Ti$_8$PdSi$_2$Sb$_4$ [#121] by r2SCAN → electrons per atom (filled shells, Ti 3d) 3.0, band centre from the Fermi level (filled shells, Ti 3d) -1.60 eV, electrons per atom (filled shells, Pd 4d) 9.4, band centre from the Fermi level (filled shells, Pd 4d) -3.42 eV, electrons per atom (filled shells, Si 3p) 3.1, band centre from the Fermi level (filled shells, Si 3p) -3.71 eV
CaLa4Y3S8 [R-3m] by r2SCAN → states at the Fermi level 0.52 per eV per atom